First-principles data

With PET-MAD-S 1.6 (machine-learned potential), we obtain for a neutral aluminum vacancy (next to 8 Al, 2 Nb and 2 Ta) in ordered Ta0.5Nb0.5Al3 in No. 12 (24-atom cell, from the pure elements) a defect formation energy of 2.02 eV. Calculations on a neutral sulfur vacancy (next to 3 Ti) in TiMoS2Se2 in No. 156 (24-atom cell, from the pure elements) with DFT-LDA (remark: doubtful: it includes the strain energy of another functional's geometry) yield a defect formation energy of 2.25 eV. Calculations on a neutral carbon interstitial defect in Ti3NbN4 in No. 123 (32-atom cell, from the pure elements) with DFT (PBEsol) (remark: doubtful: it includes the strain energy of another functional's geometry) yield a defect formation energy of 5.01 eV. Calculations on a neutral O interstitial in α-Al2S3 in P61 (30-atom cell, Al-rich) with DFT (PBE) yield a defect formation energy of -1.42 eV. Calculations on a neutral oxygen vacancy (site 1 of 4) in LuScSi2O7 in No. 5 (33-atom cell, from the pure elements) with DFT (PBEsol) yield a defect formation energy of 6.01 eV. With SevenNet-l3i5 (machine-learned potential), we obtain for a neutral phosphorus-on-arsenic antisite in K4ZnPAs in No. 160 (28-atom cell, from the pure elements) a defect formation energy of 0.21 eV. With PET-MAD-S 1.6 (machine-learned potential), we obtain for a neutral magnesium vacancy in rock-salt magnesium telluride (54-atom cell, Te-rich) a defect formation energy of 0.57 eV. With vdW-DF-cx, we obtain for a neutral lithium interstitial defect in InGaAlAs3 in No. 44 (30-atom cell, from the pure elements) (remark: doubtful: it includes the strain energy of another functional's geometry) a defect formation energy of 0.15 eV. With DFT (PBEsol), we obtain for a neutral H interstitial in Hf3TiN4 in Pm-3m (32-atom cell, from the pure elements) (remark: doubtful: it includes the strain energy of another functional's geometry) a defect formation energy of 1.50 eV. Calculations on a neutral phosphorus vacancy in indium monophosphide (InP) (32-atom cell, In-rich) with AM05 (remark: doubtful: it includes the strain energy of another functional's geometry) yield a defect formation energy of 2.41 eV. With PET-OMAD-S (machine-learned potential), we obtain for a neutral yttrium vacancy in cubic Laves phase YIr2 (24-atom cell, Ir-rich) a defect formation energy of 1.43 eV. Calculations on a neutral antimony interstitial in barium metaantimonate (BaSb2O6) in No. 162 (27-atom cell, from the pure elements) with DFT (PBE) (remark: doubtful: it includes the strain energy of another functional's geometry) yield a defect formation energy of 4.59 eV. With PET-OMat-S (machine-learned potential), we obtain for a neutral silicon-on-germanium antisite in ordered Ge1.5Si1.5N4 in No. 174 (28-atom cell, from the pure elements) a defect formation energy of -2.43 eV. Calculations on a neutral S vacancy in Hf2S in P63/mmc (24-atom cell, S-rich) with DFT (PBE) yield a defect formation energy of 4.09 eV. With DFT (PBE), we obtain for a neutral lithium interstitial in Li5VP2O9 in No. 140 (34-atom cell, from the pure elements) a defect formation energy of -0.39 eV. With DFT (PBE), we obtain for a neutral tellurium vacancy (site 3 of 3) in ordered WSe0.5Te1.5 in No. 156 (24-atom cell, from the pure elements) (remark: doubtful: it includes the strain energy of another functional's geometry) a defect formation energy of 2.11 eV.